crystal; space group; system; theory; remark; result
ferrous selenide; P4/nmm; +3% uniaxial strain along [110], other dimensions held; r2SCAN meta-GGA; doubtful; "DOS near EF (about ±0.2 eV) 0.681 states/eV per atom; mean Fermi velocity ⟨vF⟩ 2.554 10⁵ m/s"
NbPtS4; P2/m; at 1 GPa; r2SCAN+rVV10; -; DOS near EF (about ±0.2 eV) 0.601 states/eV per atom
InAuB2C2; P-3m1; -; r2SCAN+rVV10; -; DOS near EF (about ±0.2 eV) 0.186 states/eV per atom
MnFe3; C2/m; -; r2SCAN meta-GGA; -; "DOS near EF (about ±0.2 eV) 0.783 states/eV per atom; mean Fermi velocity ⟨vF⟩ 3.584 10⁵ m/s; near-EF spin polarization -56.90 %; largest local spin magnetic moment μ_spin 3.192 μ_B"